Computed values

Crystal  Symmetry  System  Theory  Remark  Net p spin on the atom (in its PAW sphere) [electrons]
α-Al2O3  R-3c, No. 167  hafnium substitutional on aluminum next to a lanthanum substitutional on aluminum, charge +2, spin 1/2, about C1 symmetry, nucleus: O with 4 Al at 1.83 to 1.97 Å, 2.73 Å from the atom with the most spin  HSE06  -  0.023
monoclinic HfO2  P21/c  S on O's site next to Sn on Hf's site, charge -1, spin 1/2, on the O site with 3 Hf at a mean 2.08 Å, about C1 symmetry, nucleus: O with 3 Hf at 2.09 to 2.24 Å and 1 Sn at 2.13 Å, 2.13 Å from the atom with the most spin  HSE06  this charge is never the stable one  0.043
wurtzite AlN  P63mc  Cd on Al's site, charge 0, spin 1/2, about C3v symmetry, nucleus: N with 3 Al at 1.90 Å and 1 Cd at 2.26 Å, with the most spin  HSE06  -  0.388
α-quartz SiO2  -  magnesium substitutional on silicon next to a sulfur substitutional on oxygen, charge -1, spin 1/2, about C1 symmetry, nucleus: O with 2 Si at 1.61 Å, 3.04 Å from the atom with the most spin  HSE06  -  0.018